Calculated properties

Formula & Space group & Case & Method & Result \\
\hline
YScAs & P4/nmm & (101) surface, 10.8 Å film & r2SCAN meta-GGA & nearest-neighbor distance averaged over all atoms 2.858 Å; distance between the top and bottom atomic planes of the slab 9.457 Å; minimum distance between any two atoms 2.772 Å \\
TiTaNbIr & F$\bar{4}$3m & (110)-oriented surface, 6.7 Å thick layer & r2SCAN meta-GGA & nearest-neighbor distance averaged over all atoms 2.686 Å; distance between the top and bottom atomic planes of the slab 4.724 Å; minimum distance between any two atoms 2.596 Å \\
Co$_2$BiO$_6$ & P$\bar{3}$1m & (11$\bar{2}$0)-oriented surface, 9.7 Å thick layer & r2SCAN meta-GGA & nearest-neighbor distance averaged over all atoms 1.825 Å; distance between the top and bottom atomic planes of the slab 9.177 Å; minimum distance between any two atoms 1.653 Å \\
Al$_2$Te$_5$ & C2/m & 2D sheet, 2L & HSE06+D3 & nearest-neighbor distance averaged over all atoms 2.653 Å; vertical distance between the top and bottom atoms 11.02 Å; average layer spacing d$_{avg}$ 6.979 Å \\
AuAg3 & C2/m & (010) surface, 5.7 Å film & r2SCAN meta-GGA & nearest-neighbor distance averaged over all atoms 2.788 Å; distance between the top and bottom atomic planes of the slab 4.175 Å; minimum distance between any two atoms 2.771 Å \\
Au$_3$Sb$_2$ & - & (0001)-oriented film, approximately 8 Å thick, with Cu on the outermost Au sites & GGA-PBEsol & nearest-neighbor distance averaged over all atoms 2.599 Å; vertical distance between the top and bottom atoms 5.932 Å; d$_{NN}$ between a substituted site and the rest of the film 2.540 Å \\
Mg$_2$LaAu$_4$Zn & R$\bar{3}$m & (10$\bar{1}$0)-oriented surface, 6.5 Å thick layer & r2SCAN meta-GGA & nearest-neighbor distance averaged over all atoms 2.722 Å; distance between the top and bottom atomic planes of the slab 6.304 Å; minimum distance between any two atoms 2.569 Å \\
NiGe & P4/nmm & (001)-oriented surface, 4.8 Å thick layer & r2SCAN meta-GGA & nearest-neighbor distance averaged over all atoms 2.326 Å; distance between the top and bottom atomic planes of the slab 3.154 Å; minimum distance between any two atoms 2.326 Å \\
LiYS2 & I41/amd & (110) surface, 9.5 Å film & HSE06 hybrid DFT & nearest-neighbor distance averaged over all atoms 2.561 Å; distance between the top and bottom atomic planes of the slab 7.726 Å; minimum distance between any two atoms 2.417 Å \\
AgAs$_2$ & P2$_1$/c & (001)-oriented surface, 7.7 Å thick layer & r2SCAN meta-GGA & nearest-neighbor distance averaged over all atoms 2.447 Å; distance between the top and bottom atomic planes of the slab 6.658 Å; minimum distance between any two atoms 2.299 Å \\
CaScZnGa & - & (110) film, about 7 Å thick, with Ba for the outermost Ca & GGA-PBEsol & nearest-neighbor distance averaged over all atoms 2.895 Å; vertical distance between the top and bottom atoms 6.689 Å; d$_{NN}$ between a substituted site and the rest of the film 3.259 Å \\
MgCuAs & - & (11$\bar{2}$0)-oriented film, film thickness ~8 Å, plane indexed on the ordered lattice, Cd replacing the outermost Mg atoms & GGA-PBEsol & nearest-neighbor distance averaged over all atoms 2.475 Å; vertical distance between the top and bottom atoms 6.944 Å; d$_{NN}$ between a substituted site and the rest of the film 2.665 Å \\